crystal & case & method & remark & result \\
\hline
AlN(0001), with three F for every four top Al atoms & surface Al atom (bonded to 3 N; 1.9 Å below the adsorbate-free surface's top heavy atom) beside intact adsorbed InMe3, coverage 1.00 per nm² & HSE06 ΔSCF on r2SCAN+rVV10 geometries & its lab check passed, but had no case like this; the slab has an unscreened polarization field; partly dissociated, with a bond stretched by over 18%; the slab's own field lowers the top's lines by roughly 0.55 eV against the substrate's; its calibration, in a metal, may not carry over; at best metastable, as a reacted form is lower; a bond of the surface opens & core-level Al 2p3/2 binding energy (from the vacuum level of the adsorbate-free surface, calibrated to one measured line) 80.68 eV \\
hydroxylated α-Al2O3(1-102), with 4.1 terminal OH and 4.1 bridging OH per nm² & surface Al atom (bonded to 5 O, and to S of the adsorbate; 1.5 Å below the adsorbate-free surface's top heavy atom) beside reacted EtSH (split into C2H5S (on Al) and H (on O)), coverage 0.82 per nm² & PBEsol ΔSCF on r2SCAN+rVV10 geometries & its lab check passed, but had no case like this; its calibration, in a metal, may not carry over; other products may be lower & core-level Al 2p3/2 binding energy (from the vacuum level of the adsorbate-free surface, calibrated to one measured line) 78.69 eV \\
pristine TiN (100) facet & Al atom (in C4H10AlO; bonded to O and C, and to 2 N and 2 Ti of the surface) of the adsorbed product of the step AlMe2(OiPr) → AlMe(OiPr)* + Me*, coverage 0.86 per nm² & r2SCAN ΔSCF on r2SCAN+rVV10 geometries & its lab check passed, but had no case like this; the program warned about the relaxation's electronic state; its calibration, in a metal, may not carry over; the product may have lower forms & core-level Al 2p3/2 binding energy (from the Fermi level, calibrated to one measured line) 74.16 eV \\
bare (111)-oriented aluminum surface & surface Al atom (bonded to H and 9 Al; level with the adsorbate-free surface's top heavy atom) beside the adsorbed product of the step OMe* → H2C=O* + H* (earlier: OMe is adsorbed alone), coverage 0.91 per nm² & PBEsol ΔSCF on r2SCAN+rVV10 geometries & its lab check passed, but had no case like this; the product may have lower forms & core-level Al 2p3/2 binding energy (from the Fermi level, calibrated to one measured line) 72.78 eV; core-level Al 2p3/2 binding-energy shift (relative to the substrate's own line) 0.14 eV \\
hydroxylated (111) surface of bixbyite-type Y$_{2}$O$_{3}$ with a bridging OH coverage of 3.1 nm⁻² & Al atom (in C2H6Al; bonded to 2 C, and to 2 O of the surface) of the adsorbed product of the step O-H* + AlMe3 → O-AlMe2* + CH4, coverage 0.52 per nm² & HSE06 ΔSCF on r2SCAN+rVV10 geometries & its lab check passed, but had no case like this; its calibration, in a metal, may not carry over; the product may have lower forms & core-level Al 2p3/2 binding energy (from the vacuum level of the adsorbate-free surface, calibrated to one measured line) 76.52 eV \\
amorphous SiO2 with 4.1 F per nm² & Al atom (bonded to 2 C and Cl, and to F of the surface) of intact adsorbed AlMe2Cl, coverage 0.69 per nm² & HSE06 ΔSCF on r2SCAN+rVV10 geometries & its lab check passed, but had no case like this; one small patch, and a learned potential made the glass; the surface is metastable, as it has a lower form; its calibration, in a metal, may not carry over; at best metastable, as a reacted form is lower & core-level Al 2p3/2 binding energy (from the vacuum level of the adsorbate-free surface, calibrated to one measured line) 79.56 eV \\
bare (111)-oriented copper surface & Al atom (bonded to 3 O, and to Cu of the surface) of intact adsorbed Al(OMe)3, coverage 1.14 per nm² & PBEsol ΔSCF on r2SCAN+rVV10 geometries & its lab check passed, but had no case like this; its calibration, in a metal, may not carry over & core-level Al 2p3/2 binding energy (from the Fermi level, calibrated to one measured line) 72.87 eV \\
(100)-oriented Si$_{0.5}$Ge$_{0.5}$ in the 2×1 dimer reconstruction with one chemisorbed Cl at every dimer atom & Al atom (in CH3AlCl; bonded to C and Cl, and to 2 Cl of the surface) of reacted AlMe2Cl (split into CH3AlCl2 (with Cl from the slab, on Cl) and CH3 (on Si)), coverage 0.82 per nm² & PBEsol ΔSCF on r2SCAN+rVV10 geometries & its lab check passed, but had no case like this; one random arrangement of the alloy; its calibration, in a metal, may not carry over; other products may be lower & core-level Al 2p3/2 binding energy (from the vacuum level of the adsorbate-free surface, calibrated to one measured line) 79.50 eV \\
bare monoclinic ZrO2(-111) & Al atom (bonded to O and 2 C, and to O of the surface) of intact adsorbed AlMe2(OiPr), coverage 0.75 per nm² & PBEsol ΔSCF on r2SCAN+rVV10 geometries & its lab check passed, but had no case like this; its calibration, in a metal, may not carry over & core-level Al 2p3/2 binding energy (from the vacuum level of the adsorbate-free surface, calibrated to one measured line) 78.20 eV \\
hydroxylated h-La$_{2}$O$_{3}$(0001) with 10.0 OH nm⁻² & Al atom (in C2H6Al; bonded to 2 C, and to 2 O of the surface) of the adsorbed product of the step O-H* + AlMe3 → O-AlMe2* + CH4, coverage 0.83 per nm² & PBEsol ΔSCF on r2SCAN+rVV10 geometries & its lab check passed, but had no case like this; one of several forms of this termination; the surface is metastable, as it has a lower form; its calibration, in a metal, may not carry over; the product may have lower forms; a little less sure, as it converged slowly & core-level Al 2p3/2 binding energy (from the vacuum level of the adsorbate-free surface, calibrated to one measured line) 76.14 eV \\
pristine GaAs (110) facet & Al atom (bonded to 3 C, and to As of the surface) of intact adsorbed AlMe3, coverage 0.74 per nm² & HSE06 ΔSCF on r2SCAN+rVV10 geometries & its lab check passed, but had no case like this; its calibration, in a metal, may not carry over & core-level Al 2p3/2 binding energy (from the vacuum level of the adsorbate-free surface, calibrated to one measured line) 78.13 eV \\
Si(100)-(2×1), with one F on each dimer atom & Al atom (bonded to 2 C and Cl, and to F of the surface) of intact adsorbed AlMe2Cl, coverage 0.85 per nm² & HSE06 ΔSCF on r2SCAN+rVV10 geometries & its lab check passed, but had no case like this; its calibration, in a metal, may not carry over; at best metastable, as a reacted form is lower & core-level Al 2p3/2 binding energy (from the vacuum level of the adsorbate-free surface, calibrated to one measured line) 79.51 eV \\
bare (110)-oriented tungsten surface & Al atom (in CH3Al; bonded to C, and to 4 W of the surface) of the adsorbed product of the step AlMe2* → AlMe* + Me* (earlier: AlMe3 monomer dissociates at its bond to Me), coverage 0.88 per nm² & RPBE ΔSCF on r2SCAN+rVV10 geometries & its lab check passed, but had no case like this; its calibration, in a metal, may not carry over; the product may have lower forms & core-level Al 2p3/2 binding energy (from the Fermi level, calibrated to one measured line) 71.91 eV \\
pristine RuAl (110) facet & surface Al atom (bonded to 6 Ru and 4 Al, and to 2 C and Co of the adsorbate; 0.2 Å below the adsorbate-free surface's top heavy atom) beside intact adsorbed dicobalt hexacarbonyl tert-butylacetylene, coverage 1.00 per nm² & r2SCAN ΔSCF on r2SCAN+rVV10 geometries & its lab check passed, but had no case like this; partly dissociated, with a bond stretched by over 18%; its calibration, in a metal, may not carry over; at best metastable, as a reacted form is lower & core-level Al 2p3/2 binding energy (from the Fermi level, calibrated to one measured line) 72.25 eV \\